{"compound": "an extra N atom in amorphous Ta50N32O18", "system": "mean over cells, no tunneling", "method": "r2SCAN + harmonic transition-state theory", "remark": "not checked against measurements; a site's energy may be too low, if the glass itself settled; a most stable site has a host atom moved to another place, and a lower one may have been missed; a cell of the glass isn't fully settled; the settled glass's own saddles weren't calculated, which makes the barrier unsure; an unconverged hop may be higher; exchange with the host's own atoms wasn't searched, and may be easier; for H in metallic glasses such barriers are mostly above the measured ones; a learned potential made the glass; may be off by several orders of magnitude", "log10 of the diffusivity in m²/s (25 °C)": -52.1, "log10 of the diffusivity in m²/s (100 °C)": -42.9, "log10 of the diffusivity in m²/s (400 °C)": -26.7}
{"compound": "cubic trinickel silicide (Ni3Si)", "space_group": "Pm-3m", "system": "sulfur hopping between interstitial positions", "method": "r2SCAN+rVV10 + harmonic transition-state theory on rescaled r2SCAN geometries and vibrations", "remark": "not checked against measurements; the small cell strains the interstitial, raising its energy; the small cell strains the saddle, raising its energy; one hop wasn't confirmed by a DFT saddle, so a barrier may be higher; most of the impurity would be trapped at vacancies, so a measured diffusivity would be lower", "log10 of the diffusivity in m²/s (100 °C)": -13.5, "log10 of the diffusivity in m²/s (400 °C)": -10.5, "log10 of the diffusivity in m²/s (800 °C)": -9.2, "activation energy of diffusion (Arrhenius slope at 400 °C) [eV]": 0.47, "log10 of the diffusion prefactor D0 in m²/s (400 °C)": -6.9}
{"compound": "TiAlN2", "space_group": "I41/amd", "system": "Cl migration by the interstitial mechanism, at rest Cl takes a site of N and pushes that atom out, in the fastest direction, within the (001) plane", "method": "r2SCAN + harmonic transition-state theory", "remark": "not checked against measurements; the small cell strains the interstitial, raising its energy; the small cell strains the saddle, raising its energy; a lower path may have been missed; most of the impurity would be trapped at vacancies, so a measured diffusivity would be lower", "log10 of the diffusivity in m²/s (100 °C)": -55.9, "log10 of the diffusivity in m²/s (400 °C)": -34.3, "log10 of the diffusivity in m²/s (800 °C)": -24.3, "activation energy of diffusion (Arrhenius slope at 400 °C) [eV]": 3.58, "log10 of the diffusion prefactor D0 in m²/s (400 °C)": -7.5}
{"compound": "hexagonal titanium (Ti)", "space_group": "P63/mmc", "system": "phosphorus hopping between interstitial positions, transport along [001], the axis of lowest mobility", "method": "r2SCAN + harmonic transition-state theory", "remark": "not checked against measurements; most of the impurity would be trapped at vacancies, so a measured diffusivity would be lower; reaching this path from the most stable site may cost more", "log10 of the diffusivity in m²/s (100 °C)": -19.8, "log10 of the diffusivity in m²/s (400 °C)": -13.3, "log10 of the diffusivity in m²/s (800 °C)": -10.3, "activation energy of diffusion (Arrhenius slope at 400 °C) [eV]": 1.07, "log10 of the diffusion prefactor D0 in m²/s (400 °C)": -5.3}
{"compound": "Ti2AlN", "space_group": "P63/mmc", "system": "F migration by the interstitial mechanism, in the slowest direction, along [001]", "method": "PBEsol + harmonic transition-state theory on rescaled r2SCAN geometries and vibrations", "remark": "not checked against measurements; one saddle of the network is mostly a move of host atoms, with an assumed prefactor", "log10 of the diffusivity in m²/s (100 °C)": -77.1, "log10 of the diffusivity in m²/s (400 °C)": -45.0, "log10 of the diffusivity in m²/s (800 °C)": -30.2, "activation energy of diffusion (Arrhenius slope at 400 °C) [eV]": 5.33, "log10 of the diffusion prefactor D0 in m²/s (400 °C)": -5.1}
{"compound": "hexagonal pentatitanium trisilicide (Ti5Si3)", "space_group": "P63/mcm", "system": "nitrogen hopping between interstitial positions, direction of minimum diffusivity, lying in the (001) plane", "method": "PBEsol + harmonic transition-state theory on rescaled r2SCAN geometries and vibrations", "remark": "not checked against measurements", "log10 of the diffusivity in m²/s (100 °C)": -65.1, "log10 of the diffusivity in m²/s (400 °C)": -38.5, "log10 of the diffusivity in m²/s (800 °C)": -26.1, "activation energy of diffusion (Arrhenius slope at 400 °C) [eV]": 4.42, "log10 of the diffusion prefactor D0 in m²/s (400 °C)": -5.4}
{"compound": "cubic zirconium(IV) carbide (ZrC)", "space_group": "Fm-3m", "system": "oxygen hopping between interstitial positions, stable configuration: substitutional O on the C sublattice plus the ejected C atom", "method": "r2SCAN + harmonic transition-state theory", "remark": "not checked against measurements; most of the impurity would be trapped at vacancies, so a measured diffusivity would be lower; reaching this path from the most stable site may cost more", "log10 of the diffusivity in m²/s (100 °C)": -39.0, "log10 of the diffusivity in m²/s (400 °C)": -25.0, "log10 of the diffusivity in m²/s (800 °C)": -18.6, "activation energy of diffusion (Arrhenius slope at 400 °C) [eV]": 2.32, "log10 of the diffusion prefactor D0 in m²/s (400 °C)": -7.7}
{"compound": "added argon atom in amorphous WN", "system": "mean of per-cell values, not corrected for tunneling", "method": "RPBE + harmonic transition-state theory on rescaled r2SCAN geometries and vibrations", "remark": "not checked against measurements; a most stable site has a host atom moved to another place, and a lower one may have been missed; leaves out a cell with no converged saddle; for H in metallic glasses such barriers are mostly above the measured ones; a learned potential made the glass; may be off by several orders of magnitude", "log10 of the diffusivity in m²/s (25 °C)": -82.2, "log10 of the diffusivity in m²/s (100 °C)": -67.1, "log10 of the diffusivity in m²/s (400 °C)": -40.3}
{"compound": "an extra O atom in amorphous NbN", "system": "mean over cells, no tunneling", "method": "r2SCAN + harmonic transition-state theory", "remark": "not checked against measurements; a most stable site has a host atom moved to another place, and a lower one may have been missed; a cell of the glass isn't fully settled; the settled glass's own saddles weren't calculated, which makes the barrier unsure; for H in metallic glasses such barriers are mostly above the measured ones; a learned potential made the glass; may be off by several orders of magnitude", "log10 of the diffusivity in m²/s (25 °C)": -53.4, "log10 of the diffusivity in m²/s (100 °C)": -44.1, "log10 of the diffusivity in m²/s (400 °C)": -27.5}
{"compound": "cubic platinum dialuminide (PtAl2)", "space_group": "Fm-3m", "system": "sulfur hopping between interstitial positions, stable configuration: substitutional S on the Pt sublattice plus the ejected Pt atom", "method": "r2SCAN+rVV10 + harmonic transition-state theory on rescaled r2SCAN geometries and vibrations", "remark": "not checked against measurements; the lowest interstitial has a host atom off its site, which may take a high barrier to reach; in the undisturbed crystal it would dissolve less, bind to vacancies much more strongly and perhaps move faster", "log10 of the diffusivity in m²/s (100 °C)": -39.1, "log10 of the diffusivity in m²/s (400 °C)": -24.8, "log10 of the diffusivity in m²/s (800 °C)": -18.2, "activation energy of diffusion (Arrhenius slope at 400 °C) [eV]": 2.36, "log10 of the diffusion prefactor D0 in m²/s (400 °C)": -7.1}
{"compound": "tetragonal dititanium nitride (Ti2N)", "space_group": "P42/mnm", "system": "boron hopping between interstitial positions, ∥ [001], fastest axis", "method": "RPBE + harmonic transition-state theory on rescaled r2SCAN geometries and vibrations", "remark": "not checked against measurements; one saddle of the network is mostly a move of host atoms, with an assumed prefactor", "log10 of the diffusivity in m²/s (100 °C)": -13.8, "log10 of the diffusivity in m²/s (400 °C)": -10.9, "log10 of the diffusivity in m²/s (800 °C)": -9.5, "activation energy of diffusion (Arrhenius slope at 400 °C) [eV]": 0.48, "log10 of the diffusion prefactor D0 in m²/s (400 °C)": -7.2}
{"compound": "added bromine atom in amorphous W2N", "system": "mean of per-cell values, not corrected for tunneling", "method": "r2SCAN + harmonic transition-state theory", "remark": "not checked against measurements; a site's energy may be too low, if the glass itself settled; the glass itself settled at a saddle, which makes this unsure; a most stable site has a host atom moved to another place, and a lower one may have been missed; an unconverged hop may be higher; leaves out a cell with no converged saddle; for H in metallic glasses such barriers are mostly above the measured ones; a learned potential made the glass; may be off by several orders of magnitude", "log10 of the diffusivity in m²/s (25 °C)": -86.1, "log10 of the diffusivity in m²/s (100 °C)": -70.3, "log10 of the diffusivity in m²/s (400 °C)": -42.4}
{"compound": "Ni2Si", "space_group": "Pnma", "system": "P migration by the interstitial mechanism, at rest P takes a site of Si and pushes that atom out, in the fastest direction, along [010]", "method": "r2SCAN+rVV10 + harmonic transition-state theory on rescaled r2SCAN geometries and vibrations", "remark": "not checked against measurements; the lowest interstitial has a host atom off its site, which may take a high barrier to reach; in the undisturbed crystal it would dissolve less, bind to vacancies more strongly and perhaps move faster; the small cell strains the saddle, raising its energy; most of the impurity would be trapped at vacancies, so a measured diffusivity would be lower; reaching this path from the most stable site may cost more", "log10 of the diffusivity in m²/s (100 °C)": -18.2, "log10 of the diffusivity in m²/s (400 °C)": -12.8, "log10 of the diffusivity in m²/s (800 °C)": -10.3, "activation energy of diffusion (Arrhenius slope at 400 °C) [eV]": 0.90, "log10 of the diffusion prefactor D0 in m²/s (400 °C)": -6.1}
{"compound": "HfC", "space_group": "Fm-3m", "system": "Cl migration by the interstitial mechanism, at rest Cl takes a site of C and pushes that atom out", "method": "PBEsol + harmonic transition-state theory on rescaled r2SCAN geometries and vibrations", "remark": "not checked against measurements; a lower path may have been missed; most of the impurity would be trapped at vacancies, so a measured diffusivity would be lower", "log10 of the diffusivity in m²/s (100 °C)": -77.4, "log10 of the diffusivity in m²/s (400 °C)": -46.3, "log10 of the diffusivity in m²/s (800 °C)": -31.9, "activation energy of diffusion (Arrhenius slope at 400 °C) [eV]": 5.15, "log10 of the diffusion prefactor D0 in m²/s (400 °C)": -7.7}
{"compound": "orthorhombic rhodium monosilicide (RhSi)", "space_group": "Pnma", "system": "carbon hopping between interstitial positions, transport along [010], the axis of lowest mobility", "method": "PBEsol + harmonic transition-state theory on rescaled r2SCAN geometries and vibrations", "remark": "not checked against measurements", "log10 of the diffusivity in m²/s (100 °C)": -22.3, "log10 of the diffusivity in m²/s (400 °C)": -15.2, "log10 of the diffusivity in m²/s (800 °C)": -11.9, "activation energy of diffusion (Arrhenius slope at 400 °C) [eV]": 1.18, "log10 of the diffusion prefactor D0 in m²/s (400 °C)": -6.3}
{"compound": "orthorhombic zirconium disilicide (ZrSi2)", "space_group": "Cmcm", "system": "carbon hopping between interstitial positions, ∥ [001], fastest axis", "method": "r2SCAN+rVV10 + harmonic transition-state theory on rescaled r2SCAN geometries and vibrations", "remark": "not checked against measurements; the barrier within one plane is at rougher settings; the barrier for three-dimensional diffusion is at rougher settings; one hop wasn't confirmed by a DFT saddle, so a barrier may be higher; most of the impurity would be trapped at vacancies, so a measured diffusivity would be lower", "log10 of the diffusivity in m²/s (100 °C)": -21.4, "log10 of the diffusivity in m²/s (400 °C)": -14.5, "log10 of the diffusivity in m²/s (800 °C)": -11.3, "activation energy of diffusion (Arrhenius slope at 400 °C) [eV]": 1.14, "log10 of the diffusion prefactor D0 in m²/s (400 °C)": -5.9}
{"compound": "an extra O atom in amorphous Ti47N33O20", "system": "mean over cells, no tunneling", "method": "PBEsol + harmonic transition-state theory on rescaled r2SCAN geometries and vibrations", "remark": "not checked against measurements; the glass itself settled at a site, which makes this unsure; a cell of the glass isn't fully settled; the settled glass's own saddles weren't calculated, which makes the barrier unsure; a most stable site has a host atom moved to another place, and a lower one may have been missed; one hop may have a higher saddle; an unconverged hop may be higher; mostly host atoms move at a saddle, so the prefactor is poor; exchange with the host's own atoms wasn't searched, and may be easier; for H in metallic glasses such barriers are mostly above the measured ones; a learned potential made the glass; may be off by several orders of magnitude", "log10 of the diffusivity in m²/s (25 °C)": -54.1, "log10 of the diffusivity in m²/s (100 °C)": -44.6, "log10 of the diffusivity in m²/s (400 °C)": -27.7}
{"compound": "hexagonal vanadium(III) nitride (VN)", "space_group": "P-6m2", "system": "fluorine hopping between interstitial positions, F replacing and ejecting N, fast direction, weakly anisotropic", "method": "PBEsol + harmonic transition-state theory on rescaled r2SCAN geometries and vibrations", "remark": "not checked against measurements; a lower path may have been missed; most of the impurity would be trapped at vacancies, so a measured diffusivity would be lower", "log10 of the diffusivity in m²/s (100 °C)": -56.5, "log10 of the diffusivity in m²/s (400 °C)": -33.7, "log10 of the diffusivity in m²/s (800 °C)": -23.1, "activation energy of diffusion (Arrhenius slope at 400 °C) [eV]": 3.79, "log10 of the diffusion prefactor D0 in m²/s (400 °C)": -5.3}
{"compound": "added hydrogen atom in amorphous W4N", "system": "mean of per-cell values, not corrected for tunneling", "method": "RPBE + harmonic transition-state theory on rescaled r2SCAN geometries and vibrations", "remark": "not checked against measurements; for H in metallic glasses such barriers are mostly above the measured ones; a learned potential made the glass; may be off by several orders of magnitude", "log10 of the diffusivity in m²/s (25 °C)": -22.0, "log10 of the diffusivity in m²/s (100 °C)": -18.9, "log10 of the diffusivity in m²/s (400 °C)": -13.4}
{"compound": "tetragonal Ta4N3", "space_group": "I4/mmm", "system": "hydrogen hopping between interstitial positions, along [001], the slowest diffusion direction, tunneling neglected", "method": "r2SCAN + harmonic transition-state theory", "remark": "not checked against measurements", "log10 of the diffusivity in m²/s (100 °C)": -50.1, "log10 of the diffusivity in m²/s (400 °C)": -30.2, "log10 of the diffusivity in m²/s (800 °C)": -21.0, "activation energy of diffusion (Arrhenius slope at 400 °C) [eV]": 3.30, "log10 of the diffusion prefactor D0 in m²/s (400 °C)": -5.5}
{"compound": "WC", "space_group": "P-6m2", "system": "Cl migration by the interstitial mechanism, at rest Cl takes a site of C and pushes that atom out, in the slowest direction, nearly isotropic", "method": "RPBE + harmonic transition-state theory on rescaled r2SCAN geometries and vibrations", "remark": "not checked against measurements; the small cell strains the interstitial, raising its energy; the small cell strains the saddle, raising its energy; a lower path may have been missed; most of the impurity would be trapped at vacancies, so a measured diffusivity would be lower", "log10 of the diffusivity in m²/s (100 °C)": -67.7, "log10 of the diffusivity in m²/s (400 °C)": -40.6, "log10 of the diffusivity in m²/s (800 °C)": -28.0, "activation energy of diffusion (Arrhenius slope at 400 °C) [eV]": 4.51, "log10 of the diffusion prefactor D0 in m²/s (400 °C)": -6.8}
{"compound": "cubic trinickel aluminide (Ni3Al)", "space_group": "Pm-3m", "system": "sulfur hopping between interstitial positions", "method": "RPBE + harmonic transition-state theory on rescaled r2SCAN geometries and vibrations", "remark": "not checked against measurements; run without spin, though r2SCAN would give the crystal moments; most of the impurity would be trapped at vacancies, so a measured diffusivity would be lower", "log10 of the diffusivity in m²/s (100 °C)": -26.7, "log10 of the diffusivity in m²/s (400 °C)": -17.1, "log10 of the diffusivity in m²/s (800 °C)": -12.6, "activation energy of diffusion (Arrhenius slope at 400 °C) [eV]": 1.60, "log10 of the diffusion prefactor D0 in m²/s (400 °C)": -5.1}
{"compound": "orthorhombic titanium disilicide (TiSi2)", "space_group": "Cmcm", "system": "sulfur hopping between interstitial positions, via kick-out of Si by S, along the fastest diffusion direction, [001]", "method": "PBEsol + harmonic transition-state theory on rescaled r2SCAN geometries and vibrations", "remark": "not checked against measurements; an unconverged hop may be higher; most of the impurity would be trapped at vacancies, so a measured diffusivity would be lower", "log10 of the diffusivity in m²/s (100 °C)": -19.1, "log10 of the diffusivity in m²/s (400 °C)": -13.4, "log10 of the diffusivity in m²/s (800 °C)": -10.8, "activation energy of diffusion (Arrhenius slope at 400 °C) [eV]": 0.93, "log10 of the diffusion prefactor D0 in m²/s (400 °C)": -6.4}
{"compound": "tetragonal niobium trialuminide (NbAl3)", "space_group": "I4/mmm", "system": "chlorine hopping between interstitial positions, highest-D direction, (001) in-plane", "method": "PBEsol + harmonic transition-state theory on rescaled r2SCAN geometries and vibrations", "remark": "not checked against measurements; most of the impurity would be trapped at vacancies, so a measured diffusivity would be lower", "log10 of the diffusivity in m²/s (100 °C)": -16.3, "log10 of the diffusivity in m²/s (400 °C)": -12.1, "log10 of the diffusivity in m²/s (800 °C)": -10.2, "activation energy of diffusion (Arrhenius slope at 400 °C) [eV]": 0.70, "log10 of the diffusion prefactor D0 in m²/s (400 °C)": -6.9}
{"compound": "hexagonal niobium(III) nitride (NbN)", "space_group": "P-6m2", "system": "chlorine hopping between interstitial positions, Cl on the N site with that N atom displaced, slowest direction, in the (001) plane", "method": "r2SCAN+rVV10 + harmonic transition-state theory on rescaled r2SCAN geometries and vibrations", "remark": "not checked against measurements; the small cell strains the interstitial, raising its energy; the small cell strains the saddle, raising its energy; a lower path may have been missed; most of the impurity would be trapped at vacancies, so a measured diffusivity would be lower; reaching this path from the most stable site may cost more", "log10 of the diffusivity in m²/s (100 °C)": -62.8, "log10 of the diffusivity in m²/s (400 °C)": -37.8, "log10 of the diffusivity in m²/s (800 °C)": -26.2, "activation energy of diffusion (Arrhenius slope at 400 °C) [eV]": 4.16, "log10 of the diffusion prefactor D0 in m²/s (400 °C)": -6.6}
{"compound": "cubic metallic silver (Ag)", "space_group": "Fm-3m", "system": "chlorine hopping between interstitial positions", "method": "PBEsol + harmonic transition-state theory on rescaled r2SCAN geometries and vibrations", "remark": "not checked against measurements; most of the impurity would be trapped at vacancies, so a measured diffusivity would be lower", "log10 of the diffusivity in m²/s (100 °C)": -10.1, "log10 of the diffusivity in m²/s (400 °C)": -8.5, "log10 of the diffusivity in m²/s (800 °C)": -7.7, "activation energy of diffusion (Arrhenius slope at 400 °C) [eV]": 0.28, "log10 of the diffusion prefactor D0 in m²/s (400 °C)": -6.4}
{"compound": "tetragonal ruthenia (RuO2)", "space_group": "P42/mnm", "system": "sulfur hopping between interstitial positions, along the axis of easiest diffusion, little anisotropy", "method": "RPBE + harmonic transition-state theory on rescaled r2SCAN geometries and vibrations", "remark": "not checked against measurements; run without spin, though r2SCAN would give the crystal moments; a lower path may have been missed; most of the impurity would be trapped at vacancies, so a measured diffusivity would be lower", "log10 of the diffusivity in m²/s (100 °C)": -23.5, "log10 of the diffusivity in m²/s (400 °C)": -15.9, "log10 of the diffusivity in m²/s (800 °C)": -12.3, "activation energy of diffusion (Arrhenius slope at 400 °C) [eV]": 1.28, "log10 of the diffusion prefactor D0 in m²/s (400 °C)": -6.3}
{"compound": "Pd", "space_group": "Fm-3m", "system": "Ar migration by the interstitial mechanism, at rest Ar takes a site of Pd and pushes that atom out", "method": "r2SCAN+rVV10 + harmonic transition-state theory on rescaled r2SCAN geometries and vibrations", "remark": "not checked against measurements; run without spin, though r2SCAN would give the crystal moments; the small cell strains the interstitial, raising its energy; the small cell strains the saddle, raising its energy; a lower path may have been missed; most of the impurity would be trapped at vacancies, so a measured diffusivity would be lower; reaching this path from the most stable site may cost more", "log10 of the diffusivity in m²/s (100 °C)": -10.0, "log10 of the diffusivity in m²/s (400 °C)": -9.0, "log10 of the diffusivity in m²/s (800 °C)": -8.5, "activation energy of diffusion (Arrhenius slope at 400 °C) [eV]": 0.16, "log10 of the diffusion prefactor D0 in m²/s (400 °C)": -7.7}
{"compound": "tetragonal TaTiN2", "space_group": "I41/amd", "system": "fluorine hopping between interstitial positions, direction of slowest transport, nearly the same in all directions", "method": "RPBE + harmonic transition-state theory on rescaled r2SCAN geometries and vibrations", "remark": "not checked against measurements; the real crystal is probably full of vacancies, unlike this ideal one; most of the impurity would be trapped at vacancies, so a measured diffusivity would be lower", "log10 of the diffusivity in m²/s (100 °C)": -19.2, "log10 of the diffusivity in m²/s (400 °C)": -13.8, "log10 of the diffusivity in m²/s (800 °C)": -11.3, "activation energy of diffusion (Arrhenius slope at 400 °C) [eV]": 0.90, "log10 of the diffusion prefactor D0 in m²/s (400 °C)": -7.1}
{"compound": "cubic ruthenium monoaluminide (RuAl)", "space_group": "Pm-3m", "system": "iodine hopping between interstitial positions, stable configuration: substitutional I on the Al sublattice plus the ejected Al atom", "method": "r2SCAN + harmonic transition-state theory", "remark": "not checked against measurements; the lowest interstitial has a host atom off its site, which may take a high barrier to reach; the small cell strains the interstitial, raising its energy; the small cell strains the saddle, raising its energy; most of the impurity would be trapped at vacancies, so a measured diffusivity would be lower; reaching this path from the most stable site may cost more", "log10 of the diffusivity in m²/s (100 °C)": -29.3, "log10 of the diffusivity in m²/s (400 °C)": -19.5, "log10 of the diffusivity in m²/s (800 °C)": -15.0, "activation energy of diffusion (Arrhenius slope at 400 °C) [eV]": 1.63, "log10 of the diffusion prefactor D0 in m²/s (400 °C)": -7.3}
{"compound": "added sulfur atom in amorphous Ti42Si8N50", "system": "mean of per-cell values, not corrected for tunneling", "method": "r2SCAN + harmonic transition-state theory", "remark": "not checked against measurements; the glass itself settled at a site, which makes this unsure; a most stable site has a host atom moved to another place, and a lower one may have been missed; mostly host atoms move at a saddle, so the prefactor is poor; a cell of the glass isn't fully settled; the settled glass's own saddles weren't calculated, which makes the barrier unsure; a site's energy may be too low, if the glass itself settled; for H in metallic glasses such barriers are mostly above the measured ones; a learned potential made the glass; may be off by several orders of magnitude", "log10 of the diffusivity in m²/s (25 °C)": -71.3, "log10 of the diffusivity in m²/s (100 °C)": -58.3, "log10 of the diffusivity in m²/s (400 °C)": -35.3}
{"compound": "cubic elemental tantalum (Ta)", "space_group": "Im-3m", "system": "bromine hopping between interstitial positions", "method": "PBEsol + harmonic transition-state theory on rescaled r2SCAN geometries and vibrations", "remark": "not checked against measurements; most of the impurity would be trapped at vacancies, so a measured diffusivity would be lower", "log10 of the diffusivity in m²/s (100 °C)": -16.2, "log10 of the diffusivity in m²/s (400 °C)": -12.1, "log10 of the diffusivity in m²/s (800 °C)": -10.1, "activation energy of diffusion (Arrhenius slope at 400 °C) [eV]": 0.68, "log10 of the diffusion prefactor D0 in m²/s (400 °C)": -6.9}